Formula & Space group & Method & Remark & HSE06-calculated average altermagnetic (AM) splitting of opposite-spin bands [eV] \\
\hline
orthorhombic O6 Ru1 Sr2 Tc1 & #63 & a study of an altermagnet's splitting in HSE06 (with r2SCAN's k-mesh correction) & - & 0.015 \\
orthorhombic Ba1 O6 Ru2 & #22 & a study of an altermagnet's splitting in HSE06 (with r2SCAN's k-mesh correction) & - & 0.036 \\
orthorhombic Ag1 F3 Mn1 & #62 & a study of an altermagnet's splitting in HSE06 (with r2SCAN's k-mesh correction) & from a coarse k-mesh & 0.003 \\
LiFePdF6 & P-421m & a study of an altermagnet's splitting in HSE06 (with r2SCAN+U's k-mesh correction) & from a coarse k-mesh & 0.087 \\
NaMnHO & I212121 & a study of an altermagnet's splitting in HSE06 (with r2SCAN's k-mesh correction) & from a coarse k-mesh & 0.111 \\
orthorhombic Cl4 Li2 Mn1 & #74 & a test of r2SCAN+U's magnetic order (no splitting calculated) & - & 0.000 \\
monoclinic Cl4 Cr1 Ti1 & #15 & a study of an altermagnet's splitting in HSE06 (with r2SCAN+U+rVV10's k-mesh correction) & - & 0.023 \\
LiOsO3 & Pnma & a study of an altermagnet's splitting in HSE06 (with r2SCAN's k-mesh correction) & - & 0.056 \\
orthorhombic Cl1 F5 Fe2 & #44 & a study of an altermagnet's splitting in HSE06 (with r2SCAN+U's k-mesh correction) & - & 0.081 \\
monoclinic Ba3 Fe3 O7 & #15 & a study of an altermagnet's splitting in HSE06 (with r2SCAN's k-mesh correction) & from a coarse k-mesh & 0.045 \\
monoclinic Cu2 F7 Li2 & #9 & a study of an altermagnet's splitting in HSE06 (with r2SCAN's k-mesh correction) & from a coarse k-mesh & 0.227 \\
orthorhombic Cl1 O1 V1 & #59 & a test of r2SCAN's magnetic order (no splitting calculated) & - & 0.000 \\
monoclinic H1 O9 Sr2 V3 & #11 & a study of an altermagnet's splitting in HSE06 (with r2SCAN+U's k-mesh correction) & from a coarse k-mesh & 0.003 \\
monoclinic Fe2 S4 V1 & #9 & a study of an altermagnet's splitting in HSE06 (with r2SCAN+rVV10's k-mesh correction) & from a coarse k-mesh & 0.064 \\
tetragonal Co2 O5 P1 & #91 & a study of an altermagnet's splitting in HSE06 (with r2SCAN's k-mesh correction) & from a coarse k-mesh & 0.087 \\
orthorhombic Mn1 N1 & #66 & a test of r2SCAN's magnetic order (no splitting calculated) & - & 0.000 \\
monoclinic Ba2 O9 V3 & #4 & a study of an altermagnet's splitting in HSE06 (with r2SCAN+U's k-mesh correction) & from a coarse k-mesh & 0.002 \\
V3OF5 & Pmn21 & a test of r2SCAN's magnetic order (no splitting calculated) & - & 0.000 \\
LiFeMoO4Cl & P21/m & a test of r2SCAN+U's magnetic order (no splitting calculated) & - & 0.000 \\
double perovskite Sr₂CuTeO₆ & - & a test of r2SCAN's magnetic order (no splitting calculated) & - & 0.000 \\
orthorhombic Ba1 F4 Ni1 & #36 & a test of r2SCAN's magnetic order (no splitting calculated) & - & 0.000 \\
monoclinic Br1 Cl3 Mn2 & #4 & a study of an altermagnet's splitting in HSE06 (with r2SCAN+U's k-mesh correction) & - & 0.081 \\
Ca2FeSbO6 & P21/c & a test of r2SCAN+U's magnetic order (no splitting calculated) & - & 0.000 \\
Fe(OH)Cl & Cc & a test of r2SCAN+U's magnetic order (no splitting calculated) & - & 0.000 \\
tetragonal Cu1 S4 V2 & #141 & a test of r2SCAN's magnetic order (no splitting calculated) & - & 0.000 \\
glaserite-type Rb₃NaRu₂O₈ & - & a test of r2SCAN's magnetic order (no splitting calculated) & - & 0.000 \\
tetragonal Ge1 Mn2 O6 & #136 & a test of r2SCAN+U's magnetic order (no splitting calculated) & - & 0.000 \\
orthorhombic Cl7 Cs1 Nb2 & #43 & a study of an altermagnet's splitting in HSE06 (with r2SCAN+rVV10's k-mesh correction) & from a coarse k-mesh & 0.037 \\
tetragonal Cl5 Mn1 Rb2 & #123 & a test of r2SCAN+U+rVV10's magnetic order (no splitting calculated) & - & 0.000 \\
CrVBr4 & C2/c & a study of an altermagnet's splitting in HSE06 (with r2SCAN+U+rVV10's k-mesh correction) & - & 0.041 \\
tetragonal Mn2 O6 Ti1 & #136 & a test of r2SCAN+U's magnetic order (no splitting calculated) & - & 0.000 \\
monoclinic Cr2 O5 Ti1 & #9 & a test of r2SCAN+rVV10's magnetic order (no splitting calculated) & - & 0.000 \\